Stillinger-Weber (force field) predicts that the (1 1 0) facet of ZnCd₂Se₃ (Cmc2₁, no. 36) (12.3 Å film) has a surface energy of 0.80 J/m². DFT-PBEsol predicts that the (3 1 1) facet of trinickel silicide (Ni₃Si) (Pm3̄m, no. 221) (5.2 Å film) has a surface energy of 2.64 J/m². SOGGA predicts that the (0 1 0) facet of Al₅Co₆Ti (Cmmm, no. 65) (18.1 Å film) (remark: doubtful: it includes the strain energy of another functional's geometry) has a surface energy of 2.36 J/m². SCAN+rVV10 gives the (112̄0) facet of Al₃GaInSb₅ (R3m, no. 160) (4.4 Å film) (remark: doubtful: it includes the strain energy of another functional's geometry) a surface energy of 0.56 J/m². DFT-HSE06 gives the (1 0 1) facet of InAu₂Mg₃ (P4/mmm, no. 123) (12.5 Å film) (remark: doubtful: it includes the strain energy of another functional's geometry) a surface energy of 0.89 J/m². vdW-DF-C09 predicts that the (101) surface of K2MnCl4Br2 (I4/mmm) (5.7 Å film) (remark: doubtful: it includes the strain energy of another functional's geometry) has a surface energy of 0.22 J/m². DFT-r2SCAN predicts that the (1 1 0) facet of AlFe₂Si (P4/mmm, no. 123) (3.9 Å film) has a surface energy of 1.67 J/m². r2SCAN+rVV10 gives the (1 0 0) facet of Cu₅Co₂ (Immm, no. 71) (3.7 Å film) (remark: doubtful: it includes the strain energy of another functional's geometry) a surface energy of 2.28 J/m².